Simulation summary

NaRuO3 [R-3m, No. 166] by LAK => electronic density of states near the Fermi level (within about 0.2 eV) 0.506 states/eV per atom
ordered Al0.75Ga0.25PS3Se [P1, No. 1], -0.5% (001) biaxial strain by PET-MAD-S 1.6 (machine-learned potential) => volume 24 Å3/atom